C2/c LaNbO4(110) on Pmn21 Cu2MgSiSe4(010)
functional: r²SCAN+rVV10
work of interfacial separation: 0.544 J/m²
minimum distance across the interface d$_{min}$: 1.98 angstrom
interface dipole barrier: -1.19 eV